* dissociation of adsorbed RuHF4 into adsorbed RuF4 and H on Ru(0001): r2SCAN+rVV10//rev-vdW-DF2 (remark: this method puts whole depositions too far uphill) ΔE<sub>r</sub> (each adsorbed species calculated separately) -0.47 eV
* reaction Ti(CH3CH(CH3)O)2* → Ti(CH3CH(CH3)O)* + CH3CH(CH3)O* on N/Ti-terminated TiN(100): RPBE//rev-vdW-DF2 (remark: this method puts whole depositions too far uphill) ΔE<sub>r</sub> (each adsorbed species calculated separately) 1.57 eV
* surface reaction Al(CH<sub>3</sub>CH(CH<sub>2</sub>)CH<sub>3</sub>)2(Me-amd)(ads) → Al(CH<sub>3</sub>CH(CH<sub>2</sub>)CH<sub>3</sub>)(Me-amd)(ads) + CH<sub>3</sub>CH(CH<sub>2</sub>)CH<sub>3</sub>(ads) on Al/Rh-terminated RhAl(110), Me-amd: N,N'-dimethylacetamidinate: rev-vdW-DF2 (remark: this method puts whole depositions too far uphill) ΔE<sub>r</sub> (each adsorbed species calculated separately) -0.39 eV
* a-SiO<sub>2</sub> with 4.1 Si-CH<sub>3</sub> groups/nm², etch step (*O)2Si(CH3)2 + HF(g) + HF(g) → (*O)SiF(CH3)2 + *OH + HF(g) (HF breaking the Si-O back bond, with a second HF as the proton's relay), Si site with initial bond lengths Si-O 1.64, 1.65 Å and Si-C 1.84, 1.85 Å, breaking the 1.65 Å bond, 1.45 nm² cell: RPBE//r2SCAN+rVV10 (remark: not checked against measurements; may include the release of crowding strain; one patch of a glass that a learned potential made; one site of one small amorphous model) net energy change from isolated reactants to isolated products -0.46 eV, energy of the adsorbed products relative to the separated reactants -0.33 eV
* Cl atom transfer from adsorbed SiCl<sub>3</sub>CH<sub>3</sub> to the Si-terminated C54-TiSi<sub>2</sub>(111) surface, leaving SiCl<sub>2</sub>CH<sub>3</sub>*: RPBE//rev-vdW-DF2 (remark: not checked against measurements) ΔE<sub>r</sub> (each adsorbed species calculated separately) 0.07 eV
* the reaction N2H4* → 2 NH2* on Mo(110) precovered with 1.1 PhEt per nm², 1.75 nm² cell, PhEt: ethylbenzene: optB88-vdW//rev-vdW-DF2 (remark: not checked against measurements) ΔE<sub>r</sub> (each adsorbed species calculated separately) -2.76 eV
* pristine W(110), reaction triazole → C2H2N3* + H* (by N-H scission; triazole = 1,2,4-triazole), 1.13 nm² supercell: r2SCAN+rVV10 (remark: not checked against measurements) reaction energy from the separated reactants to the adsorbed products, with the surface annealed -2.97 eV
* surface reaction MoOCl<sub>3</sub>_ads → MoOCl<sub>2</sub>_ads + Cl_ads on tetragonal MoSi<sub>2</sub>(110) terminated by both Mo and Si atoms: r2SCAN+rVV10//rev-vdW-DF2 (remark: this method puts whole depositions too far uphill) ΔE<sub>r</sub> (each adsorbed species calculated separately) 0.07 eV